DFT results

Formula  Space group  Theory  Remark  Energy of mixing from BaZrO3 and CaZrO3 in the Pm-3m structure [meV/atom]
ordered Ba<sub>0.5</sub>Ca<sub>0.5</sub>ZrO<sub>3</sub>  Fm-3m, no. 225  PBE  doubtful: the cell and its end members may not have kept one structure  6.431